SiO2(101) surface in the α-cristobalite phase with a silanol number of 4.9 OH/nm² (single silanols), etch step (*O)3SiF + HF(g) + MeOH(g) → (*O)2SiF2 + *OH + CH3OH(g) (HF breaking the Si-O back bond, with MeOH as the proton's relay), 1.63 nm² cell / r2SCAN+rVV10 (remark: not checked against measurements; a better way to the gas may need less) / energy required to desorb the volatile reaction product 0.65 eV
isolated slab with 6 metal-atom layers built from bulk non-polar Pbcn ZrO2 in the (001) orientation, indexed on a 5.0 × 5.6 × 5.2 Å cell, with 2 H2O taken up on each face per 28 Å² cell / r2SCAN on r2SCAN+rVV10 geometries (remark: the same calculation in r2SCAN+rVV10 missed its lab check; the Pbcn crystal isn't quite a minimum; it may have no barrier to the lower form; rough, as the bare film leaves this phase; only metastable) / adsorption energy per H2O relative to the bare film (negative if favorable) -1.570 eV
reaction Al(CH3CH(CH2)CH3)* → Al* + CH3CH(CH2)CH3* on Al-terminated γ-TiAl(110) / harmonic transition-state theory on rev-vdW-DF2 (remark: this method missed its lab check on barriers) / 200 °C forward rate constant, log10(k/s⁻¹) -0.1 / 300 °C forward rate constant, log10(k/s⁻¹) 2.2 / 400 °C forward rate constant, log10(k/s⁻¹) 3.8 / log10 of the reverse rate coefficient in s⁻¹ per surface site at 300 °C, for unit coverages of the reacting species 11.2
P21/c-phase HfO2 doped with silicon (6.25% of cations) and containing uncompensated oxygen vacancies (3.12% of oxygen sites), stress-free, one quasi-random Hf30Si2O62 cell / HSE06 on r2SCAN+rVV10 geometries (remark: not checked against measurements) / energy above the polar orthorhombic phase (Pca2_1) -90.4 meV per formula unit
dissociative attachment process e + PtOBr → Br⁻ + PtO in the gas phase / B2GP-PLYP-D3(BJ)//ωB97X-D3(BJ) (remark: not checked against measurements; a ground state's spin is unsure) / thermodynamic threshold energy at 0 K -0.63 eV
one Au atom on free-standing monolayer 1H-MoS2 with O in place of both S atoms of one column / rev-vdW-DF2 on r2SCAN+rVV10 geometries (remark: not checked against measurements) / through-sheet diffusion barrier from where the atom lands 5.57 eV
gas-phase ion-pair formation e⁻ + LaH(vinyl)2 → LaH(vinyl)⁺ + C2H3⁻ + e⁻ / PBE0-D3(BJ)//ωB97X-D3(BJ) (remark: not checked against measurements) / thermodynamic threshold energy at 0 K 7.94 eV
amorphous In-Ga-Zn oxide (In:Ga:Zn = 1:3:2), 12 O atoms (those within 4 Å of the defect) at interstitial H (charge -1; as H on metal; nearest metals Ga at 1.6 Å, Zn at 2.0 Å, Ga at 2.6 Å, Ga at 2.9 Å and Ga at 3.0 Å) / r²SCAN (remark: not checked against measurements; a learned potential made the glass; usually not the lowest form at this charge; without the cell's charged background, about 0.2 eV higher per unit of positive charge) / initial-state ⟨E_B(defect) − E_B(no defect)⟩ for the O 1s level of the same atoms -0.10 eV
solid Ga(Me)3, molecular crystal, space group C2/c, 8 formula units per primitive cell / rev-vdW-DF2 (remark: this method missed its lab check on differences between like compounds; this functional's sublimation energies depend on the pseudopotentials) / sublimation energy excluding zero-point and thermal contributions 53.1 kJ mol⁻¹ / enthalpy change on sublimation at 298 K 45.4 kJ mol⁻¹ / crystal dissociation energy into unrelaxed monomers 55.1 kJ mol⁻¹ / monomer relaxation energy E(optimized) − E(crystal geometry) -2.0 kJ mol⁻¹
wurtzite GaN doped with 8.33% Gd on the cation sites, stress-free, one quasi-random Ga44Gd4N48 cell, uniform polarization reversal through the layered hexagonal structure / HSE06 on r2SCAN+rVV10 geometries (remark: not checked against measurements) / polarization switching barrier 424.7 meV per formula unit
gas-phase reaction HfMe4 + H2S → HfMe3(SH) + CH4 / PBE0-D3(BJ) (remark: not checked against measurements; the barrier from the reactants' complex may be much higher) / ΔH‡ (298 K), one step, relative to separated reactants 12.2 kJ mol⁻¹ / ΔS^‡ of the elementary step at 298 K and 1 bar, vs. separated reactants -142 J/(mol K)
gas-phase reaction e + Ni(CO)3(OH2) → H2O⁺ + Ni(CO)3 + 2e / PBE0-D3(BJ)//ωB97X-D3(BJ) (remark: not checked against measurements) / thermodynamic threshold energy at 0 K 12.60 eV
β-ZrF4 (-111) facet, reaction Zr(py)2* + 4 F* → Zr vacancy + ZrF4(py)2(g) (py = pyridine) at a top Zr atom (originally bonded to 6 F), 1.80 nm² cell / HSE06-D3(BJ)//r2SCAN+rVV10 (remark: not checked against measurements; a state may be metastable) / etch product desorption energy 2.65 eV
NZr (space group #225), vacancy-assisted Ni migration, on N's site, paired with a vacancy of N / PBEsol on r2SCAN geometries (remark: the same calculation in r2SCAN missed its lab check) / Q at fixed vacancy concentration 2.99 eV
polar orthorhombic Pca2₁ HfO2 with Al on an Hf site paired with a vacant O site at the 180° domain wall on (010), with the tetragonal pattern reversed and the polar layers in register, which is locally Pbca, charge +1, defect at (0, 0, 0) and (-0.25, -0.25, 0.25) of the non-polar parent's cell, 3-fold O site, one defect per 53 Å² of wall / LDA on r2SCAN+rVV10 geometries (remark: not checked against measurements; the wall slides freely from some places; uncorrected for its images' field, which can attract the wall) / defect–wall interaction energy, with attraction counted as positive 0.062 eV
beta-Ga2O3, complex of Si incorporated on the Ga sublattice and an O self-interstitial, charge 0, spin 1/2, on the Ga site with 4 O at a mean 1.84 Å, about C1 symmetry, nucleus: O with 1 Si at 1.70 Å, part of the defect and with the most spin / DD-PBE0 on HSE06 geometries (remark: this charge is never the stable one) / Fermi contact hyperfine coupling a_iso of ¹⁷O -40.3 MHz / electron–nuclear dipolar coupling constant T for ¹⁷O (A∥ = A_iso + 2T) -114 MHz / nuclear quadrupole coupling constant of ¹⁷O -9.37 MHz / spin-up minus spin-down electron count in the atom's Voronoi cell 0.668 electrons
Ca-Ta co-doped h-BN-like GaN (8.33% Ca, 4.17% Ta of cation sites), constrained to be planar, stress-free, one quasi-random Ga42Ca4Ta2N48 cell / HSE06 on r2SCAN+rVV10 geometries (remark: not checked against measurements) / ΔE_v relative to wurtzite (anion alignment) 0.30 eV / conduction band minimum relative to that of the wurtzite phase, anion-aligned 0.00 eV
pristine Mo(110), reaction MoO2Cl2 → MoO2Cl* + Cl* at a full inhibitor layer of C6H6 (bound by C6H6 → C6H5* + ½ H2; 2.6 per nm²), less one molecule per cell,, 1.54 nm² cell, gas at 10 Pa / transition-state theory on optB88-vdW//r2SCAN+rVV10 (remark: not checked against measurements; with estimated vibrations) / log10 of the forward turnover frequency in s⁻¹ at 400 °C, neglecting the reverse reaction 4.2
AlCl⁻ formation by electron attachment to gas-phase AlClI with loss of a neutral iodine atom / ωB97M-V//ωB97X-D3(BJ) (remark: not checked against measurements) / thermodynamic threshold energy at 0 K 1.33 eV
7 at.% F-doped silica glass (SiOF) modeled as Si36F8O68, reaction Si-O + HCl → Si-Cl + H-O of one molecule with one Si-O bond, at one 1.59 Å bond picked as typical, with the attacked Si bonded to 1 F and 3 O, and the leaving O to 2 Si at an angle of 153° to the bond / rev-vdW-DF2 on r2SCAN+rVV10 geometries (remark: not checked against measurements; the glass is a bond-switching model) / initial-state energy (molecule next to the bond) referenced to the free gas and the bare glass -0.25 eV
Ge dangling bond with two Ge and one O back bonds near the Ge(001)/Al2O3 interface, 0.3 Å into the Ge from interface 2, the lower (001) face of Ge against Al2O3, total charge 0, reaction: Ge• + H2O → Ge-OH + H / HISS (remark: one path at one site in one model; the bonds that change differ from those named; the released atom ends up bonded, not free; not checked against measurements) / formation energy of the final state from the neutral dangling bond and gas-phase H2O 0.25 eV
one Ag atom on a substrate-free 1T-HfS2 single layer with an isolated S vacancy in the upper atomic plane of S / rev-vdW-DF2 on r2SCAN+rVV10 geometries (remark: the same calculation in r2SCAN+rVV10 missed its lab check) / E_ads at the most favorable site, referenced to the isolated atom, positive for binding 2.89 eV / saddle-point energy for permeation relative to the free atom 0.25 eV / relative energy of the deepest site (zero: adatom on pristine sheet) -1.62 eV / E_TS for penetration vs. adatom on the pristine sheet 1.52 eV
Mo(CO)6 adsorbate on a clean bixbyite Y2O3(111) slab, coverage 0.52 per nm², intact / HSE06-D3//r2SCAN+rVV10 (remark: not checked against measurements) / ΔE_ads (negative means binding) -2.18 eV
CI3 + H⁺ + 2e⁻ channel in the electron ionization of gas-phase CHI3 / PBE0-D3(BJ)//ωB97X-D3(BJ) / thermodynamic threshold energy at 0 K 17.33 eV
a free-standing (101) film of 2 cation layers cut from anatase (I41/amd) TiO2, bare / LDA on r2SCAN+rVV10 geometries (remark: not checked against measurements; these methods wrongly put other TiO2 phases below rutile) / total energy referenced to the bulk rutile structure (space group P42/mnm) 392.0 meV per cation / bulk transformation energy from rutile (P42/mnm) to the polymorph from which the slab was cut -35.8 meV per cation
anatase-type TiO2 doped with 2 Ti-site La and 2 O-site Cl per 8 formula units, lowest arrangement found, stress-free, space group P-1 / PBEsol (remark: not checked against measurements; the anatase cell is probably only metastable; the anatase cell is partly reconstructed) / ω_min of the optical phonons at Γ (24-atom cell, nonanalytic term excluded) 55 cm^-1 / highest optic-mode wavenumber at the Brillouin-zone centre (cell of 24 atoms, LO–TO splitting omitted) 808 cm^-1
the reaction Ru(dmpd)2(g) + 14 NH3(g) → Ru(s) + 14 HCN(g) + 25 H2(g), dmpd: 2,4-dimethylpentadienyl / optB88-vdW//rev-vdW-DF2 (remark: this method missed its lab check, putting depositions too far uphill) / electronic energy change of the reaction, ΔE 29.41 eV / ΔG at 200 °C with each gas at 1 bar 8.29 eV / ΔG at 300 °C with each gas at 1 bar 5.08 eV / ΔG at 400 °C with each gas at 1 bar 1.81 eV
4H-CSi (space group #186), Bi incorporated on the Si sublattice, 4H polytype, hexagonal (h) Si site, charge +1, no free-carrier scattering, averaged over directions / PBEsol (partly with r2SCAN force constants) + T-matrix and Boltzmann transport (remark: the same calculation in r2SCAN missed its lab check on dopants that give free carriers; the defect's scattering is probably a little low; from a small supercell, whose images affect the defect strongly) / defect concentration giving Δκ_L/κ_L,0 = −10% at 300 K 8.4e+17 cm^-3 / defect concentration giving Δκ_L/κ_L,0 = −50% at 300 K 2.7e+19 cm^-3
the aqueous cleavage of the Al-N bond of Al(OH)2(H2O)-NHAl(OH)2(H2O) (a cluster model of AlN) by HF with H3O⁺, 3 further explicit waters, etchant at 1 mol/L, its parts already together, a path on which the metal first binds the new group / ωB97M-V/C-PCM//B3LYP-D4 (remark: this method missed its lab check; the change with temperature is unreliable; the metal has fewer neighbors than in many solids, so may react far more easily than its film; the metal may hold too few waters; ωB97M-V's barriers on metals are below measured ones; forms with a further bridge, which can be much lower, were left out) / log₁₀(k_TST/s⁻¹) per bond (80 °C, [preassociated etchant] = 1 M) 1.2
non-crystalline Ta2O5 with 4.7 surface OH groups per square nanometer, reaction O-H* + MoOF4 → O-MoF4(OH)*, 1.27 nm² cell / r2SCAN+rVV10 (remark: not checked against measurements; one patch of a glass that a learned potential made; other bonds change too; the slab has a lower form) / energy change from isolated reactants to adsorbed products, surface annealed -1.54 eV
gas-phase dissociative ionization e⁻ + Ga(tBu) → Ga⁺ + tBu + 2 e⁻ / PBE0-D3(BJ)//ωB97X-D3(BJ) (remark: not checked against measurements) / thermodynamic threshold energy at 0 K 8.07 eV
non-crystalline In–Ga–Zn oxide with [In]:[Ga]:[Zn] = 1:2:1, In atom (bonded to 5 O; to 6 O without the defect; 2.53 Å from the defect) at an O vacancy (charge 0; the missing O was bonded to 3 In and 1 Ga; nearest metals In at 1.3 Å, Ga at 2.0 Å, In at 2.4 Å, In at 2.5 Å and Zn at 3.1 Å) / HSE06 on r2SCAN geometries (remark: such values missed their lab check, which had only other elements; a learned potential made the glass) / C_Q(¹¹⁵In) 182 MHz